Calculated properties

According to r2SCAN meta-GGA, ordered Sr₀.₂₅Ca₀.₇₅Pb₃ [Im3̄m, #229] has a SrPb₃–CaPb₃ mixing energy (Pm3̄m endmembers as reference) of -0.264 meV atom⁻¹.